Calculated properties

When the reaction C4H9S* → C4H8S + H* at a full inhibitor layer of diethyl sulfide (bound by Et2S → C4H9S* + ½ H2; 2.7 per nm²) on Cu(111) (clean surface) (1.48 nm² cell) is calculated with r2SCAN+rVV10 (remark: this method missed its lab check on layers' densities and losses), the reaction barrier is 1.18 eV, the reaction energy to the adsorbed products is 0.52 eV, the E_rxn, separated final state is 1.43 eV and the reaction energy for desorption of the gaseous product is 0.91 eV.
When dicarbonyl(cyclopentadienyl)(ethyl)ruthenium adsorbed on a full inhibitor layer of acetic acid (bound by AcOH + OH* → C2H3O2* + H2O; 3.4 per nm²), less one molecule per cell, on a-SiO2 with a surface OH coverage of 4.1 per nm² (1.45 nm² cell, gas at 10 Pa) is calculated with transition-state theory on HSE06-D3(BJ)//r2SCAN+rVV10 (remark: not checked against measurements; one patch of a glass that a learned potential made; the slab has a lower form; with estimated vibrations), the log10 of the equilibrium fractional coverage of the molecular (non-dissociated) precursor state at 250 °C, ignoring its reactions is -7.8.
We ran transition-state theory on optB88-vdW//r2SCAN+rVV10 on the reaction F* + MoCl5 → Cl* + MoFCl4 on (111) face of TiN with a complete fluorine adlayer in the bulk-continuation nitrogen sites (0.93 nm² cell, gas at 10 Pa) (remark: r2SCAN+rVV10 missed its lab check on sticking probabilities; an approximate top, which may be no true saddle; with estimated vibrations) and found that its log10 of net reaction events per site per second at 150 °C, disregarding competing reactions is -6.7, its log10 of net reaction events per site per second at 250 °C, disregarding competing reactions is -5.7, its log10 of net reaction events per site per second at 350 °C, disregarding competing reactions is -4.9 and its log10 of net reaction events per site per second at 450 °C, disregarding competing reactions is -4.4.
We ran transition-state theory on rev-vdW-DF2//r2SCAN+rVV10 on the reaction Ru(tmm)(CO)3 → Ru(tmm)(CO)2* + CO* (Ru(tmm)(CO)3 = tricarbonyl(trimethylenemethane)ruthenium) at a full inhibitor layer of butanethiol (bound by BuSH → C4H9S* + ½ H2; 6.1 per nm²) on W(110) (clean surface) (1.48 nm² cell, gas at 10 Pa) (remark: not checked against measurements; from a constrained structure, not a true saddle; the inhibitors move aside, over an unknown barrier; the top may be a constrained point on the way into the layer; with estimated vibrations) and found that its log k (base 10, k in s⁻¹) for the surface reaction from the adsorbed state at 250 °C is -46.8.
When MoCl5 adsorbed on a full inhibitor layer of 3-hexyne (bound by hexyne → C6H9* + H*; 2.6 per nm²), less one molecule per cell, on bare C54-TiSi2(001) (1.57 nm² cell) is calculated with r2SCAN+rVV10 (remark: not checked against measurements; the slab has a lower form), the adsorption energy of the intact molecule, negative when bound is -6.09 eV.
When the reaction Ru(EtCp)2 → C14H17Ru* + H* (by C-H scission; Ru(EtCp)2 = bis(ethylcyclopentadienyl)ruthenium) at a full inhibitor layer of butylphosphonic acid (bound by BuPO3H2 + OH* → PC4H10O3* + H2O; 3.4 per nm²), less one molecule per cell, on amorphous MoO3, OH coverage 4.1 nm⁻² (native MoOx model) (1.46 nm² cell) is calculated with rev-vdW-DF2//r2SCAN+rVV10 (remark: not checked against measurements; its electronic state is in doubt; may be too low, as electrons probably enter the slab's coarsely sampled conduction band; one patch of a glass that a learned potential made; the reference layer relaxed to a lower form), the reaction energy before product desorption, relative to the separated reactants is 0.23 eV.
When the reaction N-H* + Mn(EtCp)2 → N-Mn(EtCp)* + EtCpH (Mn(EtCp)2 = bis(ethylcyclopentadienyl)manganese) on a-Si3N4 slab terminated by NH2 (4.3 nm⁻²) and NH (4.3 nm⁻²) (1.16 nm² cell) is calculated with ωB97M-V//r2SCAN+rVV10 (remark: not checked against measurements; its edge-sharing tetrahedra may be unusually reactive; one patch of a glass that a learned potential made; the slab has a lower form), the reaction energy for desorption of the gaseous product is 0.87 eV.
We ran optB88-vdW//r2SCAN+rVV10 on the reaction [C4H9S]* + MoO2Cl2 → Cl* + [C4H9S]MoO2Cl* at a full inhibitor layer of butanethiol (bound by BuSH → C4H9S* + ½ H2; 5.9 per nm²), less one molecule per cell, on bare Mo(110) (1.54 nm² cell) (remark: not checked against measurements; the top may be a constrained point on the way into the layer; the top of the way in, as none of the reaction's own was located) and found that its ETS relative to the separated reactants is -0.22 eV.
We ran rev-vdW-DF2//r2SCAN+rVV10 on the reaction AlMe2(OiPr) → C5H12AlO* + H* (by C-H scission; AlMe2(OiPr) = isopropoxodimethylaluminium) on model ruthenium native oxide, disordered RuO2 on Ru(0001), OH density 3.8 per nm² (1.57 nm² cell) (remark: r2SCAN+rVV10 missed its lab check on barriers; a lower, reacted state exists; its electronic state is in doubt; one patch of a glass that a learned potential made; other bonds change too; the adsorbed molecule has a nearly broken bond; the reference surface relaxed to a lower form) and found that its activation energy from the adsorbed state is 2.00 eV.
We ran r2SCAN+rVV10 on (cyclopentadienyl)tris(dimethylamido)hafnium adsorbed on a full inhibitor layer of (dimethylamino)dimethyl(octyl)silane (bound by SiMe2(nOct)(NMe2) → SiC12H28N* + ½ H2; 1.9 per nm²), less one molecule per cell, on Ru(0001) (clean surface) (1.57 nm² cell) (remark: a better pose may have been missed; the inhibitors move aside, over an unknown barrier; the reference layer relaxed to a lower form) and found that its d_min(H_molecule–Ru_surface) is 2.38 angstrom, its precursor Hf height above the top non-hydrogen atom of the undisturbed layer is 0.4 angstrom and its Q_Bader(adsorbate) is 0.00 e.
We ran optB88-vdW//r2SCAN+rVV10 on the reaction Ru(chd)(CO)3 → C9H7O3Ru* + H* (by C-H scission, on the surface's metal atoms; Ru(chd)(CO)3 = tricarbonyl(1,3-cyclohexadiene)ruthenium) on bare cubic TaN(100), distorted (1.54 nm² cell) (remark: not checked against measurements; a structure isn't fully relaxed; its electronic state is in doubt; other bonds change too; the ideal slab's distortion is peculiar to this cell) and found that its reaction energy before product desorption, relative to the separated reactants is -2.64 eV.
When the reaction [C5H7O2]* + TiCl4 → Cl* + [C5H7O2]TiCl3* at a full inhibitor layer of acetylacetone (enol) (bound by Hacac + OH* → C5H7O2* + H2O; 2.0 per nm²), less one molecule per cell, on a-TiO2 with a surface OH coverage of 4.1 per nm² (1.46 nm² cell, gas at 10 Pa) is calculated with transition-state theory on optB88-vdW//r2SCAN+rVV10 (remark: not checked against measurements; from a constrained structure, not a true saddle; one patch of a glass that a learned potential made; the product can fall back, so it assumes a further step that takes 1 s; with estimated vibrations), the log10 of net reaction events per site per second at 150 °C, disregarding competing reactions is -7.9, the log10 of net reaction events per site per second at 250 °C, disregarding competing reactions is -8.9 and the log10 of net reaction events per site per second at 350 °C, disregarding competing reactions is -9.6.
We ran transition-state theory on ωB97M-V//r2SCAN+rVV10 on the reaction [C6H5N]H* + HfCl4 → [C6H5N]HfCl3* + HCl at a full inhibitor layer of aniline (bound by aniline → C6H6N* + H*; 1.7 per nm²), less one molecule per cell, on bare amorphous HfO2 (1.19 nm² cell, gas at 10 Pa) (remark: not checked against measurements; from a constrained structure, not a true saddle; one patch of a glass that a learned potential made; the reference layer relaxed to a lower form; the true top may be higher; with estimated vibrations) and found that its log10 of net reaction events per site per second at 150 °C, disregarding competing reactions is -11.7, its log10 of net reaction events per site per second at 250 °C, disregarding competing reactions is -6.9 and its log10 of net reaction events per site per second at 350 °C, disregarding competing reactions is -3.7.
We ran transition-state theory on HSE06-D3(BJ)//r2SCAN+rVV10 on the reaction Ru(PhEt)(Et-chd) → C16H21Ru* + H* (by C-H scission, and then H2O leaves to the gas, taking the surface's OH with it; Ru(PhEt)(Et-chd) = (1-ethyl-1,4-cyclohexadiene)(ethylbenzene)ruthenium) on native oxide of Co metal (wurtzite CoO(0001) model, 5.7 bridging OH groups per nm²) (1.40 nm² cell, gas at 10 Pa) (remark: r2SCAN+rVV10 missed its lab check on sticking probabilities; a lower path may exist; crowded by its periodic images; with estimated vibrations) and found that its log k (base 10, k in s⁻¹) for the surface reaction from the adsorbed state at 250 °C is 1.1.
When the reaction Cl* + MoOCl4 → MoOCl5* (bound by one of its O in the place of that Cl) on Cl-passivated Si(100)-2×1 with each dimer atom bonded to one Cl (1.18 nm² cell) is calculated with rev-vdW-DF2//r2SCAN+rVV10 (remark: not checked against measurements), the reaction energy before product desorption, relative to the separated reactants is -0.02 eV.
When the reaction MoO2Br* + H2 → (MoO2Br·H2)* (with its H-H bond parted) on native W oxide modelled as amorphous WO3 at an OH density of 4.1 nm⁻², after the reaction O-H* + MoO2Br2 → O-MoO2Br* + HBr (1.46 nm² cell) is calculated with r2SCAN+rVV10 (remark: not checked against measurements; a spin crossing wasn't calculated; one patch of a glass that a learned potential made; the path was followed in a higher electronic state), the activation energy from the adsorbed state is 1.80 eV and the ETS relative to the separated reactants is 1.70 eV.
When the initial uptake of MoCl5 with no inhibitor on bare Mo(110) versus 4H-SiC(0001), with one H on each top Si atom (precursor at 10 Pa) is calculated with transition-state theory on optB88-vdW//r2SCAN+rVV10 (no better than guessing on published processes) (remark: r2SCAN+rVV10 missed its lab check on sticking probabilities; first steps on ideal surfaces, not a film's selectivity; the limits are for a further step that takes 1 s or no time; this approach missed its lab check on selectivity; uptake on H-terminated SiC is rough; uptake on Mo(110) may be too high), the lower-bound estimate of lg[R(Mo(110))/R(H-terminated SiC)], T = 250 °C is 14.3, the lower-bound estimate of lg[R(Mo(110))/R(H-terminated SiC)], T = 400 °C is 12.1, the lower-bound estimate of lg[R(Mo(110))/R(H-terminated SiC)], T = 550 °C is 10.7, the upper limit of log₁₀ of R(Mo(110))/R(H-passivated SiC) at T = 250 °C is 20.4, the upper limit of log₁₀ of R(Mo(110))/R(H-passivated SiC) at T = 400 °C is 16.9 and the upper limit of log₁₀ of R(Mo(110))/R(H-passivated SiC) at T = 550 °C is 14.6.
When the reaction Hf(NMe2)4 → Hf(NMe2)3* + NMe2* (Hf(NMe2)4 = tetrakis(dimethylamido)hafnium) at a full inhibitor layer of (dimethylamino)trimethylsilane (bound by SiMe3(NMe2) + H* → SiC3H9* + C2H7N; 2.8 per nm²) on ZnO(0001) (wurtzite, hydroxylated, bridging OH 5.6/nm²) (1.44 nm² cell, gas at 10 Pa) is calculated with transition-state theory on HSE06-D3(BJ)//r2SCAN+rVV10 (remark: not checked against measurements; an unconfirmed saddle; the polar slab has an unscreened field; with estimated vibrations), the Arrhenius Ea of the reaction from the adsorbed state at 250 °C is 2.42 eV, the log k (base 10, k in s⁻¹) for the surface reaction from the adsorbed state at 250 °C is -15.6 and the log10 of forward reaction events per site per second at 250 °C, disregarding the reverse reaction is -25.8.